Compound, Space group, Theory, Remark, Incompressibility [GPa]
FeRe₃B₄, Pm, PET-OMat-S (machine-learned potential), -, 311
Mg₂Rh₆Ca₃Sr, R3m, PET-OMat-S (machine-learned potential), -, 85
Sn₃Cr₂Ge, Amm2, PET-OMat-S (machine-learned potential), -, 125
Sc2Ni2Si, Immm, SevenNet-l3i5 (machine-learned potential), -, 138
CsNaNb2O6, Pm, PBEsol, doubtful: it relaxed to a cell whose proportions differ from the given one's by over 8%, 61
Bi₂Sr₂O₇, Imma, PBEsol, -, 113
Cu₂NiPt, P4/mmm, EAM (force field), -, 180
MgSbS₂Cl, C2/m, PBEsol, -, 38
Al₂Ga₂Te₃SSe₂, P1, MACE-MPA-0 (machine-learned potential), -, 28
Cd₂SrO₃, Immm, PBEsol, -, 104
Pb₆S₂SeTe₃, C2/m, PET-MAD-S 1.6 (machine-learned potential), -, 45
ZnCuIr₂, P4mm, PET-MAD-S 1.6 (machine-learned potential), -, 191
V₆N₂O, P-31m, PBEsol, -, 249
GaAuS₂, Cc, LDA, -, 44
CdCa₂SO₆, R-3, PET-OMat-S (machine-learned potential), -, 125
TiTaNb2N4, P4mm, PBEsol, -, 330